Computed values

rhombohedral MgHgZn3S5 [R3m] was studied in PET-OMAD-S (machine-learned potential), where its B_0 equals 66 GPa.
Within MACE-MPA-0 (machine-learned potential), a γ-TiCu(0 0 1) slab (5.8 Å film) is found to have a surface energy σ of 2.06 J/m2.